According to optB88-vdW, Ir-site Zr in iridium(IV) oxide (#136) (1-in-8 replacement) has a D(E) averaged from about 0.4 eV below to about 0.4 eV above E_F of 0.459 states/eV per atom.

According to HSE06, a neutral Pt vacancy (site 2 of 4) in Pt₄S₂Se₃Te₃ (#6) (24-atom supercell) has a D(E) averaged from about 0.4 eV below to about 0.4 eV above E_F of 0.229 states/eV per atom.

According to HSE06, a neutral Ta vacancy in TiTaWRu intermetallic (#99) (32-atom supercell) has a D(E) averaged from about 0.4 eV below to about 0.4 eV above E_F of 0.516 states/eV per atom.

According to HSE06, a neutral Hf vacancy (site 1 of 2) in titanium hafnium niobium oxide (TiHf₂NbO₈) (#35) (24-atom supercell) has a D(E) averaged from about 0.4 eV below to about 0.4 eV above E_F of 0.026 states/eV per atom, a spin polarization near E_F of -73.52 %, a net μ_spin per cell of 2 Bohr magnetons and a largest atomic spin magnetic moment of 0.847 Bohr magnetons.

According to r2SCAN, a neutral Mg-on-Ga antisite (site 1 of 2) in MgZrGa6 (P4/mmm) (32-atom cell) has a D(E) averaged from about 0.4 eV below to about 0.4 eV above E_F of 0.336 states/eV per atom.

At the HISS level, Zr₂NiAl₈ intermetallic (#123) shows a D(E) averaged from about 0.4 eV below to about 0.4 eV above E_F of 0.282 states/eV per atom.

According to GAM, Ta-site Ti in Ta₄CuGa intermetallic (#124) (1-in-16 replacement) has a D(E) averaged from about 0.4 eV below to about 0.4 eV above E_F of 0.742 states/eV per atom.

According to vdW-DF3-opt1, Sn-site Al in tin ditelluride (#186) (1-in-8 replacement) has a D(E) averaged from about 0.4 eV below to about 0.4 eV above E_F of 0.564 states/eV per atom.

At the r2SCAN+SOC level, a neutral Ti-on-Sb antisite in Ti5TaSb2 (P-4m2) (32-atom cell) shows a D(E) averaged from about 0.4 eV below to about 0.4 eV above E_F of 1.260 states/eV per atom.

According to MS0, rhodium germanide (Rh₅Ge₇) (#107) has a D(E) averaged from about 0.4 eV below to about 0.4 eV above E_F of 0.395 states/eV per atom.

According to GFN1-xTB (tight binding), a neutral S vacancy (site 4 of 4) in NbWS2Se2 (Cm) (24-atom cell) has a D(E) averaged from about 0.4 eV below to about 0.4 eV above E_F of 0.511 states/eV per atom.

At the TASK level, a neutral Cu vacancy (4-fold site) in titanium copper sulfide (Ti₃Cu₃S₈) (#166) (28-atom supercell) shows a D(E) averaged from about 0.4 eV below to about 0.4 eV above E_F of 0.345 states/eV per atom.

According to SG4, Mg₂Sc₂Ag₃Zn intermetallic (#115) has a D(E) averaged from about 0.4 eV below to about 0.4 eV above E_F of 0.585 states/eV per atom.

According to r2SCAN+D3(BJ)-ATM, In substituting for Ag in Ag2Cu3Al8 (Cmmm) (1 in 4) has a D(E) averaged from about 0.4 eV below to about 0.4 eV above E_F of 0.261 states/eV per atom.

At the HSEsol+SOC level, Ag8SbP2 (C2/m) shows a D(E) averaged from about 0.4 eV below to about 0.4 eV above E_F of 0.181 states/eV per atom.

According to r2SCAN, Pd substituting for Sn in Ti2Sn (P63/mmc) (25% Pd) has a D(E) averaged from about 0.4 eV below to about 0.4 eV above E_F of 1.119 states/eV per atom.